Q: What does r2SCAN give for YIr$_4$Ge$_6$ (space group I-42m, no. 121)?
A: The first-neighbor distance r(Ir–Ge) is 2.40 angstrom and the first-neighbor distance r(Y–Ir) is 3.02 angstrom.

Task: estimate the r²SCAN+rVV10 result for AmTl$_9$Po$_6$ (space group I4/m, no. 87).
Answer: first-neighbor distance r(Am–Po) 3.24 angstrom and first-neighbor distance r(Tl–Po) 3.28 angstrom

Task: estimate the r2SCAN result for Rb2TlInF6 (space group Fm-3m).
Answer: first-neighbor distance r(In–F) 2.07 angstrom, first-neighbor distance r(Tl–F) 2.60 angstrom and first-neighbor distance r(Rb–F) 3.31 angstrom

Q: What does r²SCAN+rVV10 give for KMg$_4$As$_3$ (space group R-3m, no. 166)?
A: The first-neighbor distance r(Mg–As) is 2.55 angstrom and the first-neighbor distance r(K–As) is 3.41 angstrom.

Q: What does r²SCAN+rVV10 give for Ba$_3$SrAu$_2$ (space group C2/m, no. 12)?
A: The first-neighbor distance r(Sr–Au) is 3.15 angstrom and the first-neighbor distance r(Ba–Au) is 3.20 angstrom.

Task: estimate the r2SCAN result for LiVO$_2$(TeO$_3$) (space group P2$_1$2$_1$2$_1$, no. 19).
Answer: first-neighbor distance r(V–O) 1.64 angstrom, first-neighbor distance r(Te–O) 1.86 angstrom and first-neighbor distance r(Li–O) 1.94 angstrom

Q: What does r2SCAN give for RuZn4 (space group I4/m)?
A: The d$_{NN}$(Zn–Zn) is 2.59 angstrom and the first-neighbor distance r(Ru–Zn) is 2.63 angstrom.

Q: What does r2SCAN give for Ba$_2$BiZnO$_5$ (space group Cmc2$_1$, no. 36)?
A: The first-neighbor distance r(Zn–O) is 1.91 angstrom, the first-neighbor distance r(Bi–O) is 2.14 angstrom and the first-neighbor distance r(Ba–O) is 2.62 angstrom.

Q: What does r2SCAN give for Rh2PtZn (space group Cm)?
A: The d$_{NN}$(Rh–Rh) is 2.65 angstrom and the first-neighbor distance r(Pt–Zn) is 2.67 angstrom.

Task: estimate the r2SCAN result for Pd$_8$Si$_2$Se (space group C2/m, no. 12).
Answer: first-neighbor distance r(Pd–Si) 2.36 angstrom and first-neighbor distance r(Pd–Se) 2.58 angstrom

Task: estimate the r2SCAN result for TbTmAg2O4 (space group P-3m1).
Answer: first-neighbor distance r(Ag–O) 2.06 angstrom, first-neighbor distance r(Tm–O) 2.25 angstrom and first-neighbor distance r(Tb–O) 2.28 angstrom

Q: What does r²SCAN+rVV10 give for barium chloride iodide (BaICl) (space group Pnma, no. 62)?
A: The first-neighbor distance r(Ba–Cl) is 3.14 angstrom and the first-neighbor distance r(Ba–I) is 3.58 angstrom.

Task: estimate the r2SCAN result for barium bromate (Ba(BrO$_3$)$_2$) (space group Fdd2, no. 43).
Answer: first-neighbor distance r(Br–O) 1.65 angstrom and first-neighbor distance r(Ba–O) 2.72 angstrom

Q: What does r2SCAN give for Pt3ZnB (space group R-3m)?
A: The first-neighbor distance r(Pt–B) is 2.15 angstrom and the first-neighbor distance r(Pt–Zn) is 2.71 angstrom.

Q: What does r²SCAN+rVV10 give for C$_8$H$_{40}$N$_4$O$_{16}$P$_4$ (space group P2$_1$/c, no. 14)?
A: The first-neighbor distance r(H–O) is 1.01 angstrom, the first-neighbor distance r(H–N) is 1.03 angstrom, the first-neighbor distance r(C–H) is 1.09 angstrom and the first-neighbor distance r(P–O) is 1.51 angstrom.

Q: What does r²SCAN+rVV10 give for BaBi2CuS4 (space group Cmcm)?
A: The first-neighbor distance r(Cu–S) is 2.37 angstrom, the first-neighbor distance r(Bi–S) is 2.73 angstrom and the first-neighbor distance r(Ba–S) is 3.21 angstrom.

Q: What does r2SCAN give for LaGa$_4$Al$_2$ (space group Immm, no. 71)?
A: The d$_{NN}$(Ga–Ga) is 2.46 angstrom, the first-neighbor distance r(Ga–Al) is 2.48 angstrom and the first-neighbor distance r(La–Ga) is 3.26 angstrom.

Q: What does r²SCAN+rVV10 give for Rb$_3$Np$_2$VS$_6$ (space group C2/m, no. 12)?
A: The first-neighbor distance r(V–S) is 2.62 angstrom, the first-neighbor distance r(Np–S) is 2.76 angstrom and the first-neighbor distance r(Rb–S) is 3.26 angstrom.

Task: estimate the r²SCAN+rVV10 result for KOsP (space group P4/nmm, no. 129).
Answer: first-neighbor distance r(Os–P) 2.34 angstrom and first-neighbor distance r(K–P) 3.30 angstrom

Q: What does r2SCAN give for Ba$_2$CrUS$_6$ (space group C2/m, no. 12)?
A: The first-neighbor distance r(Cr–S) is 2.40 angstrom, the first-neighbor distance r(U–S) is 2.58 angstrom and the first-neighbor distance r(Ba–S) is 3.17 angstrom.

Q: What does r2SCAN give for Zr$_2$GaGe$_3$ (space group Amm2, no. 38)?
A: The d$_{NN}$(Ge–Ge) is 2.63 angstrom, the first-neighbor distance r(Ga–Ge) is 2.69 angstrom and the first-neighbor distance r(Zr–Ge) is 2.76 angstrom.

Task: estimate the r2SCAN result for Ni$_4$Rh$_2$Pt$_3$ (space group C2/m, no. 12).
Answer: first-neighbor distance r(Ni–Pt) 2.57 angstrom and first-neighbor distance r(Ni–Rh) 2.62 angstrom

Task: estimate the r2SCAN result for Cu2Ag7 (space group I4/mmm).
Answer: first-neighbor distance r(Cu–Ag) 2.68 angstrom and d$_{NN}$(Ag–Ag) 2.90 angstrom

Q: What does r²SCAN+rVV10 give for AgSe$_6$Cl$_2$ (space group P-1, no. 2)?
A: The d$_{NN}$(Se–Se) is 2.36 angstrom and the first-neighbor distance r(Ag–Cl) is 2.50 angstrom.

Q: What does r²SCAN+rVV10 give for ScTe$_5$ (space group Cm, no. 8)?
A: The d$_{NN}$(Te–Te) is 2.73 angstrom and the first-neighbor distance r(Sc–Te) is 3.00 angstrom.

Q: What does r²SCAN+rVV10 give for TlCrSnS$_4$ (space group Pm, no. 6)?
A: The first-neighbor distance r(Cr–S) is 2.43 angstrom, the first-neighbor distance r(Sn–S) is 2.53 angstrom and the first-neighbor distance r(Tl–S) is 3.17 angstrom.

Q: What does r2SCAN give for LaAgAl$_3$ (space group Cmcm, no. 63)?
A: The first-neighbor distance r(Ag–Al) is 2.54 angstrom and the first-neighbor distance r(La–Al) is 3.27 angstrom.

Q: What does r2SCAN give for Nb$_3$PTe$_3$ (space group P6$_3$/m, no. 176)?
A: The first-neighbor distance r(Nb–P) is 2.58 angstrom and the first-neighbor distance r(Nb–Te) is 2.75 angstrom.

Q: What does r²SCAN+rVV10 give for C$_{12}$H$_{12}$Br$_4$O$_2$ (space group C2/c, no. 15)?
A: The first-neighbor distance r(C–H) is 1.08 angstrom, the d$_{NN}$(C–C) is 1.38 angstrom, the first-neighbor distance r(C–O) is 1.42 angstrom and the first-neighbor distance r(C–Br) is 1.90 angstrom.

Task: estimate the r2SCAN result for La2NiPt3Ge4 (space group P-4m2).
Answer: first-neighbor distance r(Ni–Ge) 2.50 angstrom, first-neighbor distance r(Pt–Ge) 2.50 angstrom and first-neighbor distance r(La–Ni) 3.31 angstrom

Task: estimate the r2SCAN result for SrZnGaAl$_2$ (space group I4mm, no. 107).
Answer: first-neighbor distance r(Zn–Ga) 2.55 angstrom, first-neighbor distance r(Zn–Al) 2.61 angstrom and first-neighbor distance r(Sr–Ga) 3.25 angstrom

Task: estimate the r2SCAN result for Ba$_2$PaIrO$_6$ (space group Fm-3m, no. 225).
Answer: first-neighbor distance r(Ir–O) 2.05 angstrom, first-neighbor distance r(Pa–O) 2.16 angstrom and first-neighbor distance r(Ba–O) 2.98 angstrom